First-principles data

According to PBEsol on r²SCAN geometries, Cd_Nb at the (112) CTB in Nb (space group Im-3m) (after a lateral shift from the ideal structure) (remark: not checked against measurements; the reference site may not be converged) has an E_seg at the site nearest the fault plane, negative for binding of -0.067 eV.
At the r²SCAN with HSE06 band edges level, the Ru interstitial in GaN (under the most favourable growth conditions for the dopant, Δμ_Ru = -0.79 eV relative to the elemental phase) (remark: a lower state may be missing; the defect may not keep this charge in a larger cell; not checked against measurements) shows a formation energy (charge -2, Fermi level at VBM) of 16.51 eV.
According to transition-state theory on rev-vdW-DF2//r²SCAN+rVV10, the reaction HfCp2Cl2 → Hf(C5H5)2Cl* + Cl* (HfCp2Cl2 = dichlorobis(cyclopentadienyl)hafnium) at a full inhibitor layer of butanethiol (bound by BuSH → C4H9S* + ½ H2; 6.1 per nm²), less one molecule per cell, on clean (111) surface of copper (cell footprint 1.48 nm², gas pressure set to 10 Pa) (remark: not checked against measurements; a product has no bond to the surface, and might desorb; a surface atom is drawn up, over an unknown barrier; an unconfirmed saddle; its electronic state is in doubt; the inhibitors move aside, over an unknown barrier; with estimated vibrations) has a log10 of the rate constant of the reverse reaction in s⁻¹ at 250 °C of 4.4.
According to r²SCAN+rVV10 on rescaled rev-vdW-DF2 geometries, Ru in place of one Si atom in the top plane of the Mo/Si-terminated tetragonal MoSi2(110) surface (remark: the same calculation in rev-vdW-DF2 missed its lab check on pure metals) has a Ru-for-Si substitution energy vs. solid ruthenium and silicon of 0.27 eV and an energy of the impurity at this site relative to the same kind of site 4.5 Å deep (negative means more stable here) of -3.19 eV.
According to DFT-r2SCAN, polar orthorhombic (Pca21) Hf0.5Zr0.5O2 with Ga on 12.5% of the cation sites and compensating vacancies on 3.12% of the O sites ((111) film at 0% biaxial strain, one quasi-random Hf14Zr14Ga4O62 cell) (remark: not checked against measurements; the polar phase is strongly distorted) has a unit-cell parameter a of 5.264 Å, a lattice constant b of 5.015 Å and a c-axis lattice constant of 5.098 Å.
At the B2GP-PLYP-D3(BJ)//ωB97X-D3(BJ) level, the gas-phase dissociative electron attachment e⁻ + ZnEt(SMe) → ZnEt⁻ + SMe (remark: not checked against measurements) shows a thermochemical threshold at 0 K of 2.56 eV.
At the transition-state theory on rev-vdW-DF2//r²SCAN+rVV10 level, trichloro(cyclopentadienyl)hafnium adsorbed on amorphous Ta2O5 with 4.7 OH per 100 Å² of surface (cell footprint 1.27 nm²) (remark: not checked against measurements; includes a surface proton's move; one patch of a glass that a learned potential made; the slab has a lower form) shows an Arrhenius activation energy for molecular desorption (250 °C) of 1.69 eV, a log10 of the rate coefficient for molecular desorption in s⁻¹ at 150 °C of -1.3, a log10 of the rate coefficient for molecular desorption in s⁻¹ at 250 °C of 2.5, a log10 of the rate coefficient for molecular desorption in s⁻¹ at 350 °C of 5.1 and a log10 of the rate coefficient for molecular desorption in s⁻¹ at 450 °C of 7.0.
According to r²SCAN+rVV10, perovskite CaTiO3 ((111) film at +2% biaxial strain, space group Pc, pseudocubic axes a ≤ b ≤ c) (remark: this method missed its lab check; the cell is polar, so this may be a frozen ferroelectric's response; r2SCAN+rVV10 missed a lab check of how strain shifts anatase's soft mode) has a wavenumber of the soft transverse optical phonon polarised along a of 79 cm-1, a soft TO mode frequency for E ∥ b of 79 cm-1, a frequency of the soft mode polarized along c of 119 cm-1, an a-axis soft-mode contribution normalized to the a-axis ionic dielectric constant of 0.30, a soft-mode fraction of the ionic dielectric constant along b of 0.30 and a soft-mode fraction of the ionic dielectric constant along c of 0.20.
At the DFT-r2SCAN level, wurtzite GaN with Mg on 6.25% of the cation sites and compensating vacancies on 2.08% of the N sites (stress-free, one quasi-random Ga45Mg3N47 cell) (remark: the same calculation in r2SCAN+rVV10 missed its lab check) shows an ε_∞,⊥ of 5.48 and an ε∞ (E ∥ c) of 5.72.
At the harmonic transition-state theory on r²SCAN+rVV10//rev-vdW-DF2 level, the reaction Al(MeCp)(CH3)* → Al(CH3)* + (MeCp)* on Al/Sc-terminated Al3Sc(111) (remark: the same calculation in rev-vdW-DF2 missed its lab check on barriers; the saddle has no imaginary mode on a rigid slab) shows a decadic logarithm of the forward rate coefficient in s⁻¹ at 200 °C of 12.0, a decadic logarithm of the forward rate coefficient in s⁻¹ at 300 °C of 12.2, a decadic logarithm of the forward rate coefficient in s⁻¹ at 400 °C of 12.3 and a log10 of the reverse reaction rate per site in s⁻¹ at unit coverages and 300 °C of 3.9.
According to r²SCAN+rVV10, an isolated slab with 2 metal-atom layers built from bulk ferroelectric Pca21 ZrO2 in the (010) orientation (polar c axis, coverage of 2 H2O per 27 Å² on each face) (remark: not checked against measurements) has an effective coordination number in cation layer 1 from the surface, averaged over both faces of 6.7.
At the rev-vdW-DF2 level, Mo(111) with adsorbed CO2 (remark: this method missed its lab check on binding energies) shows a ΔG_ads (harmonic approximation, 200 °C, 10 Pa) of -0.85 eV, a ΔG_ads (harmonic approximation, 300 °C, 10 Pa) of -0.60 eV and a ΔG_ads (harmonic approximation, 400 °C, 10 Pa) of -0.36 eV.
At the r²SCAN + transition-state theory level, oxygen vacancy (V_O) in amorphous indium gallium oxide with In:Ga = 1:5 (independent structural model 3 with 180 atoms) (remark: a learned potential made the glass; not checked against measurements; corrected for the glass's own relaxation) shows a log10 D (cm²/s) at 100 °C, q = +2 of -23.2, a log10 D (cm²/s) at 200 °C, q = +2 of -18.8, a log10 D (cm²/s) at 300 °C, q = +2 of -15.9 and a log10 D (cm²/s) at 400 °C, q = +2 of -13.9.
At the harmonic transition-state theory on rev-vdW-DF2 level, RuO(CH2CHCHCH2)* → Ru(CH2CHCHCH2)* + O* on Ru(10-11) (remark: this method missed its lab check on barriers) shows a decadic logarithm of the forward rate coefficient in s⁻¹ at 200 °C of 9.8, a decadic logarithm of the forward rate coefficient in s⁻¹ at 300 °C of 10.4, a decadic logarithm of the forward rate coefficient in s⁻¹ at 400 °C of 10.8 and a log10 of the reverse reaction rate per site in s⁻¹ at unit coverages and 300 °C of 8.1.
At the r²SCAN ΔSCF on HSE06 geometries level, a Si atom (bonded to 2 Si at 2.39 to 2.45 Å and 1 Ge at 2.46 Å; 0.0 Å from the defect's centre; 0.1 Å into the Si0.75Ge0.25 from the Si0.75Ge0.25/SiO2 interface at the channel's upper face) at a Si dangling bond (backed by two Si and one Ge) (charge -1; 0.1 Å into the Si0.75Ge0.25 from the Si0.75Ge0.25/SiO2 interface at the channel's upper face) in a stack of HfO2/SiO2/strained-Si0.75Ge0.25(001) stack (Si in-plane lattice parameter) (remark: atoms' shifts narrowly missed their lab check; one small model of the interface; the alloy is an ordered stand-in; the frozen core made Si's shifts 12% too large in test molecules) shows a change in the same atom's Si 2p binding energy on introducing the defect of -1.38 eV.
According to r²SCAN+rVV10, AlH3(NMe3) adsorbed on bare NiAl(110) (coverage 1.08 per nm², intact) has a total Bader charge summed over the adsorbate atoms, net of nuclear charge of 0.46 e and a Δφ upon adsorption of -1.85 eV.